Simulation summary

Task: estimate the r2SCAN result for LiNiSb2 (P-3m1).
Answer: density 6.40 g/cm³, energy above competing phases 6 meV/atom, cohesive energy 3.21 eV/atom and states at Fermi level 0.25 per eV per atom

Q: What does r2SCAN give for tetragonal ZrMnRh2 (P4/mmm, no. 123)?
A: The density is 9.26 g/cm³, the energy above competing phases is -77 meV/atom, the cohesive energy is 5.72 eV/atom and the states at Fermi level is 0.27 per eV per atom.

Q: What does r2SCAN give for SrMg6Ga2 (C2/m)?
A: The density is 2.82 g/cm³, the energy above competing phases is 71 meV/atom, the cohesive energy is 2.12 eV/atom and the states at Fermi level is 0.44 per eV per atom.

Q: What does r2SCAN give for tetragonal CaFe4B4 (P4_2/n, no. 86)?
A: The density is 5.35 g/cm³, the energy above competing phases is 37 meV/atom, the cohesive energy is 5.31 eV/atom and the states at Fermi level is 0.15 per eV per atom.

Task: estimate the r2SCAN result for hexagonal Zr3N (P6_322, no. 182).
Answer: density 6.52 g/cm³, energy above competing phases -3 meV/atom, cohesive energy 6.50 eV/atom and states at Fermi level 0.39 per eV per atom

Q: What does r²SCAN+rVV10 give for trigonal Eu2H3I (P-3m1, no. 164)?
A: The density is 6.66 g/cm³, the energy above competing phases is -5 meV/atom and the cohesive energy is 3.24 eV/atom.

Task: estimate the r2SCAN result for tetragonal Pd2CuAl4 (P4/mmm, no. 123).
Answer: density 6.03 g/cm³, energy above competing phases 39 meV/atom, cohesive energy 4.38 eV/atom and states at Fermi level 0.28 per eV per atom

Q: What does r2SCAN give for rhombohedral Nb3Mo3AlSn (R3, no. 146)?
A: The density is 8.75 g/cm³, the energy above competing phases is 32 meV/atom, the cohesive energy is 5.59 eV/atom and the states at Fermi level is 0.50 per eV per atom.